{"formula": "AgTiF6", "sg": "P-1", "xc": "r²SCAN", "highest magnetic moment on any atom [Bohr magnetons]": 0.61, "magnetization [T]": 0.00, "energy by which FM order is favored over the best competing order [meV per magnetic atom]": -5}
{"formula": "MnMgTe2", "sg": "P-4m2", "xc": "HSE06", "calculated E_g (direct) [eV]": 3.25}
{"formula": "GaZnAgTe3", "sg": "Cm", "xc": "r²SCAN", "enthalpy of formation [eV/atom]": -0.40}
{"formula": "Ca2V3O8", "sg": "C2/m", "xc": "r2SCAN+U+rVV10", "mass density [g/cm³]": 3.87}
{"formula": "In4Fe8Y", "sg": "I4/mmm", "xc": "r²SCAN", "magnetization M [μB/atom]": 1.64}
{"formula": "Hf5Te4", "sg": "I4/m", "case": "(120) surface plane", "xc": "r²SCAN", "vacuum work function [eV]": 3.44}
{"formula": "SrLaMgTaO6", "sg": "Pc", "xc": "HSE06", "calculated E_g (direct) [eV]": 5.83, "calculated band gap with SOC [eV]": 5.77}
{"formula": "Sn2Zn2SbP3", "sg": "C2", "xc": "r2SCAN+rVV10", "cell volume per atom [Å³/atom]": 24.3}
{"formula": "InBi3S6", "sg": "P2_1/m", "xc": "HSE06", "calculated E_g (direct) [eV]": 1.86, "calculated band gap with SOC [eV]": 1.36}
{"formula": "wurtzite BP", "sg": "P63mc", "xc": "AFQMC on cohesion (against r2SCAN)", "AFQMC correction to E_coh [eV/atom]": -0.01}
{"formula": "Zn2CdO3", "sg": "Imm2", "case": "gap: own, wavelength: 1390, thickness: 500", "xc": "r2SCAN+rVV10 with independent particles and r2SCAN+rVV10's gap, where absorption reaches 1 per μm", "absorption onset (α = 1 μm⁻¹) [eV]": 0.55}
{"formula": "SnNiTm", "sg": "Pnma", "xc": "r²SCAN", "shear modulus G [GPa]": 47, "E-modulus [GPa]": 122}